With r2SCAN meta-GGA, we obtain for SrMn2Co2Al2Si2 in P4mm a modulus of rigidity of 72 GPa and an E of 167 GPa. Calculations on MnAs₂O₄ in P4₂/mbc with r2SCAN meta-GGA yield a modulus of rigidity of 22 GPa and an E of 59 GPa. Calculations on KTaO₃ (potassium tantalum oxide) in Pm3̄m with DFT (PBEsol) yield a modulus of rigidity of 129 GPa and an E of 319 GPa. Experimentally, KTaO3 (Pm-3m) has a shear modulus of 124 GPa and a Young's modulus of 316 GPa. With r2SCAN meta-GGA, we obtain for CoBeB in Pna21 a modulus of rigidity of 107 GPa and an E of 280 GPa. Calculations on Al2O3 in C2/m with r2SCAN meta-GGA yield a modulus of rigidity of 61 GPa and an E of 156 GPa. In the lab, Al2O3 (corundum, R-3c) shows a Young's modulus of 380 GPa (synthetic). In the lab, Al2O3 (phase not stated) shows a shear modulus of 148.2 GPa. With r2SCAN+U, we obtain for zircon-type holmium chromate a modulus of rigidity of 54 GPa and an E of 143 GPa. With r2SCAN+U, we obtain for MgSn₂VO₆ in R3̄ a modulus of rigidity of 81 GPa and an E of 208 GPa. Calculations on Ti5SiSb2 in Pnma with r2SCAN meta-GGA yield a modulus of rigidity of 68 GPa and an E of 173 GPa. With r2SCAN meta-GGA, we obtain for NbMoMn₄InSn in P4/mmm a modulus of rigidity of 44 GPa and an E of 118 GPa. With r2SCAN meta-GGA, we obtain for V4MnFe2 in Cmmm a modulus of rigidity of 87 GPa and an E of 197 GPa. Calculations on Be3N2 in Ia-3 with r2SCAN meta-GGA yield a modulus of rigidity of 201 GPa and an E of 465 GPa. With r2SCAN+U+rVV10, we obtain for V₂O₅ (vanadia) in P4/nmm a modulus of rigidity of 34 GPa and an E of 87 GPa.